dielectric-dependent PBE0 gives a-Al₀.₆Ta₀.₄O₁.₉ in contact with GaN (remark: a learned potential made the glass) a calculated insulator bandgap E_g of 6.49 eV.

dielectric-dependent PBE0 gives amorphous NbYO4 on GaN (remark: a learned potential made the glass) a calculated insulator bandgap E_g of 5.45 eV.

dielectric-dependent PBE0 predicts that a-Ta₀.₅Tm₀.₅O₁.₇₁N₀.₁₉ in contact with 4H-SiC (remark: a learned potential made the glass; 4f levels left out) has a calculated insulator bandgap E_g of 5.03 eV.

dielectric-dependent PBE0 predicts that amorphous Al0.8Sc0.2O1.29N0.14 on GaN (remark: a learned potential made the glass) has a calculated insulator bandgap E_g of 6.03 eV.

dielectric-dependent PBE0 predicts that a-SiO₀.₄₄N₁.₀₄ in contact with GaN (remark: a learned potential made the glass) has a calculated insulator bandgap E_g of 5.79 eV.

dielectric-dependent PBE0 predicts that a-Zn₀.₆Sn₀.₄O₁.₄ in contact with GaN (remark: a learned potential made the glass) has a calculated insulator bandgap E_g of 3.00 eV.

dielectric-dependent PBE0 predicts that a-Sc₀.₈Ti₀.₂O₁.₆ in contact with 4H-SiC (remark: a learned potential made the glass) has a calculated insulator bandgap E_g of 5.54 eV.

dielectric-dependent PBE0 predicts that a-HfO₁.₇₁N₀.₁₉ in contact with GaN (remark: a learned potential made the glass) has a calculated insulator bandgap E_g of 5.30 eV.

dielectric-dependent PBE0 gives amorphous Si0.7Y0.3O1.85 on GaN (remark: a learned potential made the glass) a calculated insulator bandgap E_g of 7.81 eV.

dielectric-dependent PBE0 predicts that a-Al₂Sn₂O₇ in contact with GaN (remark: a learned potential made the glass) has a calculated insulator bandgap E_g of 4.34 eV.

dielectric-dependent PBE0 predicts that amorphous Al0.7Sc0.3O1.5 on GaN (remark: a learned potential made the glass) has a calculated insulator bandgap E_g of 6.78 eV.

dielectric-dependent PBE0 predicts that amorphous Ti0.7Mg0.3O1.7 on 4H-SiC (remark: a learned potential made the glass) has a calculated insulator bandgap E_g of 4.99 eV.